Computed values

Nb6C (P2_1/m); r²SCAN; net magnetization 0.00 μB per atom
LaP2O6F (P-1); r2SCAN+rVV10; average volume per atom 13.7 Å^3/atom
Li2NiO2 (Immm); r2SCAN+U; net magnetization 0.00 μB per atom
CaLiAs (Pnma); the RPA on formation and cohesion (on r2SCAN's orbitals) (remark: from grey As); formation energy E_f at the RPA level -1.18 eV per atom
Co2TaAs3 (P-6); r2SCAN+rVV10 (remark: the magnetic order is undecided); net magnetization 0.00 μB per atom
AlYbLiF6 (P-31c); r²SCAN; volumetric mass density 4.98 g/cc; ΔE vs. competing phases -5 meV atom⁻¹; cohesive energy of the solid 5.15 eV per atom
InNiGe (P2_1/m); r²SCAN; formation enthalpy -0.16 eV per atom
Al2RhMn (I4/mmm), double counting: fixed, bands: r2scan, kelvin: 600; r2SCAN+DMFT at 600 K with a fixed double counting, paramagnetic; Eg (DMFT, paramagnetic) 0.0 eV; largest long-lived local moment along one axis in paramagnetic DMFT 1.70 Bohr magnetons; maximum root-mean-square z component of the instantaneous local moment in DMFT 2.31 Bohr magnetons